{"formula": "amorphous oxide of Ga and Zn in the atomic ratio 1:5", "case": "Zn atom (bonded to 4 O at 1.88 to 2.10 Å), quenched structure 7, no defects", "xc": "r2SCAN", "remark": "such values missed their lab check; a learned potential made the glass", "⁶⁷Zn quadrupole coupling constant (C_Q) [MHz]": -23.6, "quadrupole asymmetry parameter η": 0.70}